Computed values

LaSc2MgAu4 (R-3m) by r²SCAN → plasma frequency 3.22 eV, root-mean-square Fermi velocity 4.01 ×10⁵ m/s, electrical resistivity times electron MFP 20.4 ×10⁻¹⁶ Ω m², plasma frequency along the direction where it is lowest 3.07 eV, Drude plasma energy (maximum over directions) 3.49 eV, figure of merit ρλ along the optimal transport axis 17.9 ×10⁻¹⁶ Ω m²
C10H16MoN6 (#2) by HSE06 → calculated smallest direct gap 2.13 eV, bandgap calculated with spin–orbit coupling (SOC) 2.13 eV
GaSnTe (#166) by r2SCAN+rVV10 → DOS at EF with SOC 0.07 per eV per atom
RbNaCoBr4 (#11) by r2SCAN+U+rVV10 → electron density-of-states effective mass 14 mₑ, effective DOS Nc (T = 300 K) 1.3e+21 per cm³, splitting between the lowest CB and the next like-spin CB 0.00 eV, valence-band hole effective mass 6.8 mₑ, effective hole mass for density of states calculations 8.8 mₑ, valence band effective density of states Nv at 300 K 6.6e+20 per cm³
ScMgZr6 (#38) by r²SCAN → modulus of elasticity in shear 39.3 GPa, Young's modulus 102 GPa, Poisson coefficient 0.29, theoretical density 5.49 g/cm3, hydrostatic bulk modulus 82.2 GPa, AU 0.06
Zr5Pb3Sn (#193) by r²SCAN → principal component of the electric field gradient at the lead site -14.3 ×10²¹ V/m², ηQ(Pb) 0.83, principal component of the electric field gradient at the tin site 17.8 ×10²¹ V/m², ηQ(Sn) 0.00
ordered Ga0.8Al0.2 (#123) by r²SCAN → plasma frequency 8.64 eV, root-mean-square Fermi velocity 12.0 ×10⁵ m/s, electrical resistivity times electron MFP 8.31 ×10⁻¹⁶ Ω m², plasma frequency along the direction where it is lowest 8.22 eV, Drude plasma energy (maximum over directions) 9.43 eV, figure of merit ρλ along the optimal transport axis 7.23 ×10⁻¹⁶ Ω m²
K5AuSb2 (#166) by r2SCAN+rVV10 → number of 3p electrons per potassium atom in filled states 6.0, mean energy of the filled potassium 3p states measured from the valence band edge -14.95 eV, number of 5d electrons per gold atom in filled states 9.8, mean energy of the filled gold 5d states measured from the valence band edge -3.79 eV, number of 5s electrons per antimony atom in filled states 1.7, mean energy of the filled antimony 5s states measured from the valence band edge -8.18 eV